crystal	symmetry	system	functional	remark	result
rhombohedral Cu3IrMg2	#166	-	PBEsol	without LO-TO splitting	highest-frequency Γ mode without LO–TO splitting 328 cm^-1
trigonal CoSrO6Br	#149	lattice parameters set to SrCoO6I values	DD-RSH-CAM	-	theoretical VBM–CBM gap 5.09 eV